Crystal; Space group; experimental value; Method; Shear modulus [GPa]; Tensile modulus [GPa]
FeNi₂Ge₃; Pnma, #62; -; r2SCAN; 71; 182
molybdenum hexafluoride; Pnma, #62; -; r2SCAN+U+rVV10; 10; 24
manganese(II) oxide; C2/c, #15; MnO (cubic, Fm-3m): shear modulus = 66 GPa (polycrystal, 293 K), Young's modulus = 173 GPa (293 K, polycrystal average from single-crystal data); r2SCAN; 27; 76
pyrochlore Y₂Mn₂O₇; -; -; r2SCAN; 121; 306
K₃Mn₄Ta₃O₁₇; P3m1, #156; -; r2SCAN; 120; 297
Na₂Mg₃Pb₂; Ibam, #72; -; r2SCAN; 21; 52
FeNiSi; Pnma, #62; -; PBEsol; 90; 238
CuGa2PS2; I-4m2; -; r2SCAN+rVV10; 43; 112
double perovskite NiMnSc₂O₆; -; -; r2SCAN+U; 95; 246
Ti4MnInGa2; P4/mmm; -; r2SCAN; 33; 90
Er₂Mn₃Si; R3̄m, #166; -; r2SCAN; 55; 131
Mn₃CoH; P4/mmm, #123; -; r2SCAN; 75; 181
LaMnSiB₃; I4/mmm, #139; -; r2SCAN; 99; 233
Co3Ni4Pt; P4/mmm; -; LDA; 117; 306
Nb₅Ga₃; I4/mcm, #140; -; r2SCAN; 84; 218
RbKBa₅MgFe₄W₂O₁₉; P3m1, #156; -; r2SCAN; 42; 110
Ti3TaC4; Pm-3m; -; r2SCAN; 217; 520
ZrSi2N4; P-3m1; -; r2SCAN; 82; 193
CuNi2O3; Ama2; -; r2SCAN+U; 64; 174
Nb₄BeSi; P4/mcc, #124; -; r2SCAN; 122; 300
Fe₆GaGe; Fm3̄m, #225; -; r2SCAN; 69; 180
WSiO4; I41/a; -; r2SCAN+U; 146; 377
ZrCo₃Rh₄; P4/mmm, #123; -; r2SCAN; 87; 228
Tl₉InTe₆; I4/m, #87; -; r2SCAN+rVV10; 14.7; 38